Simulation summary

* orthorhombic LaYRu4Si4 (space group Cmmm, #65): PBEsol mean distance from Y to its 18 nearest neighbours 3.239 Å